Within ωB97M-V without VV10//ωB97X-D3(BJ), gaseous Ta(NH2)2 (name: diamidotantalum) is found to have a molecular dipole moment of 0.96 D. tetragonal LiGe (space group I4$_{1}$/a, tetragonal) (structure optimized with r2SCAN) was studied in r²SCAN with spin–orbit coupling + Boltzmann transport with a constant mean free path (remark: the same calculation in r2SCAN missed its lab check; its Fermi surface is small, so slight doping could change this greatly), where its apparent carrier density 1/(e·abs(⟨R$_{H}$⟩)) at 295 K equals 0.129 ×10²² cm⁻³ and its μ$_{Hall}$/ℓ (T = 295 K, MFP ℓ in nm) equals 3.06 cm² V⁻¹ s⁻¹. Within hybrid DFT (HSE06), oxygen vacancy occupied by one hydrogen atom in low-density amorphous InGaZnO$_{4}$ (ρ = 5.24 g/cm³) (mean of 3 sites with 2 In + 2 Zn neighbors, E$_{F}$ = E$_{CBM}$, relative to ½O$_{2}$ and ½H$_{2}$) (remark: a learned potential made the glass; not checked against measurements) is found to have an energy required to form the defect in charge state +1 of 3.32 eV. missing oxygen atom in amorphous In-Ga-Zn oxide with In, Ga and Zn in the atomic ratio 1:3:2 (168-atom supercell, sample 1, E$_{F}$ at the CBM, referenced to ½O$_{2}$) was studied in HSE06 (relaxed in HSE06) (remark: a learned potential made the glass; not checked against measurements; corrected for the glass's own relaxation), where its E$_{form}$,min + E$_{mig}$ (long-range), charge +2 equals 4.40 eV. Within binary-encounter-Bethe (BEB) theory on Hartree-Fock orbitals with an ωB97M-V threshold, gaseous AlH2Me (name: dihydrido(methyl)aluminium) (remark: not checked against measurements) is found to have a total electron ionization (EI) cross-section maximum of 7.13 Å² and an E(σ$_{max}$) for electron-impact ionization of 62 eV. CpH adsorbed on Al-terminated RuAl(100) was studied in detailed balance with unit sticking on optB88-vdW//rev-vdW-DF2 (remark: the same calculation in rev-vdW-DF2 missed its lab check on binding energies), where its log10 of the desorption rate constant in s⁻¹ at 200 °C equals 1.6, its log10 of the desorption rate constant in s⁻¹ at 300 °C equals 4.5 and its log10 of the desorption rate constant in s⁻¹ at 400 °C equals 6.5. an isolated system of one neutral germanium atom and one neutral thallium atom (state: lowest found, energy reference: free atoms) was studied in scalar-relativistic r²SCAN (remark: not checked against measurements; lacks spin-orbit coupling, which matters here), where its interatomic potential energy U(r) at r = 1.1 Å equals 135.7 eV, its interatomic potential energy U(r) at r = 1.2 Å equals 85.50 eV, its interatomic potential energy U(r) at r = 1.3 Å equals 54.31 eV, its interatomic potential energy U(r) at r = 1.4 Å equals 34.59 eV, its interatomic potential energy U(r) at r = 1.5 Å equals 21.92 eV and its interatomic potential energy U(r) at r = 1.6 Å equals 13.69 eV. the aqueous conversion of [In(C6H5O7)(H2O)3] (octahedral, singlet, ligand bound by 1 alcohol O and 2 carboxyl O, protonated at carboxyl O) to [In(C6H6O7)(OH)(H2O)2] (octahedral, singlet, ligand bound by 1 alcohol OH and 2 carboxyl O, protonated at carboxyl O and coordinated alcohol O) (balanced by liquid water; ligand, in any protonation state: citrate) was studied in PBE0-D3(BJ)/SMD//B3LYP-D4 with no outer waters (remark: not checked against measurements), where its standard ΔG at 25 °C equals 20.0 kJ/mol. The reaction Ru(chd)(CO)3 → Ru(chd)(CO)2* + CO (Ru(chd)(CO)3 = tricarbonyl(1,3-cyclohexadiene)ruthenium) at a full inhibitor layer of acetic acid (bound by AcOH + NH2* → C2H3O2* + NH3; 4.3 per nm²), less one molecule per cell, on a-Si$_{3}$N$_{4}$ surface bearing 4.3 NH$_{2}$ groups and 4.3 NH groups per nm² (1.16 nm² of surface per supercell) was studied in HSE06-D3(BJ)//r²SCAN+rVV10 (remark: not checked against measurements; its edge-sharing tetrahedra may be unusually reactive; one patch of a glass that a learned potential made; the slab has a lower form), where its reaction energy before product desorption, relative to the separated reactants equals 0.46 eV and its reaction energy including product desorption, relative to the separated reactants equals 0.76 eV. Within r²SCAN+rVV10 with HSE06 band edges, P replacing N in h-BN is found to have a highest stable charge q of 1 e. Within rev-vdW-DF2, the decomposition of surface-bound CH$_{2}$ to surface-bound CH and hydrogen adatom on Rh(211) (remark: this method missed its lab check) is found to have an activation barrier relative to the adsorbed reactant of 0.22 eV. Within r²SCAN + T-matrix and Boltzmann transport, Au on Al's site in wurtzite AlN (space group P63mc) (charge +1, 3 unpaired electrons, no free-carrier scattering, 1e20 defects/cm³, averaged over directions) (remark: this method missed its lab check on dopants that give free carriers; the defect's scattering is probably a little low; leaves out scattering by the defect's spin or reorientation) is found to have a relative lowering of the 300 K lattice thermal conductivity of 67 % and a defect contribution to the thermal resistivity at 300 K of 5.8 m K/kW.